DFT results

We ran r²SCAN+rVV10 on Bi2TeO4Br2 (I4/mmm) and found that its formation energy per atom is -1.09 eV per atom.

When cubic PaRe<sub>2</sub> (Fd-3m) is calculated with r2SCAN, the ρ<sub>calc</sub> is 17.95 g/cm^3, the decomposition energy ΔE<sub>d</sub> (compound minus competing phases) is 47 meV atom⁻¹, the energy of cohesion is 7.30 eV per atom and the density of states at the Fermi energy is 1.33 per eV per atom.

When hexagonal Zr<sub>2</sub>N<sub>2</sub>S (P6<sub>3</sub>/mmc) is calculated with r2SCAN, the electron density-of-states effective mass is 0.75 m0, the smallest principal value of the conduction-band effective mass tensor is 0.36 m0, the electron effective mass in the heaviest direction is 0.85 m0, the energy separation to the next conduction band at the CBM is 0.76 eV, the m*<sub>DOS</sub>,h is 0.50 m0 and the hole effective mass in the lightest direction is 0.41 m0.

When rhombohedral Cs<sub>2</sub>KAu<sub>3</sub>Sb<sub>2</sub> (R-3m) is calculated with HSE06, the calculated direct gap E<sub>g</sub>^dir is 1.88 eV.